| Compound | Space group | Functional | Result |
|---|---|---|---|
| Ba2 Ge2 Ir1 Rh1 | P4̄m2 | r2SCAN+rVV10 | nearest-neighbour Ir–Ge distance 2.46 Å; nearest-neighbour Rh–Ge distance 2.46 Å; nearest-neighbour Ba–Ge distance 3.34 Å |
| Ca3LaCo8P8 | P4/mmm | r²SCAN | nearest-neighbour Co–P distance 2.21 Å; nearest-neighbour Ca–P distance 3.00 Å; nearest-neighbour La–P distance 3.16 Å |
| Sc5 Y1 | R32 | r²SCAN | Sc–Sc nearest-neighbor distance 3.28 Å; nearest-neighbour Y–Sc distance 3.34 Å |
| N2 O11 Sr2 Ti6 | Cm | r²SCAN | nearest-neighbour Ti–O distance 1.77 Å; nearest-neighbour Ti–N distance 1.81 Å; nearest-neighbour Sr–O distance 2.61 Å |
| O6 Rb1 Re1 U1 | Imm2 | r2SCAN+U | nearest-neighbour Re–O distance 1.87 Å; nearest-neighbour U–O distance 2.12 Å; nearest-neighbour Rb–O distance 3.12 Å |
| Eu1 Fr1 Mo2 O8 | P3̄m1 | r2SCAN+U | nearest-neighbour Mo–O distance 1.72 Å; nearest-neighbour Eu–O distance 2.30 Å; nearest-neighbour Fr–O distance 3.36 Å |
| Mg4 S8 Y3 | C2/m | r²SCAN | nearest-neighbour Mg–S distance 2.59 Å; nearest-neighbour Y–S distance 2.69 Å |
| Fe1 O5 Rb6 Zn1 | Cm | r2SCAN+U | nearest-neighbour Fe–O distance 1.86 Å; nearest-neighbour Zn–O distance 1.87 Å; nearest-neighbour Rb–O distance 2.72 Å |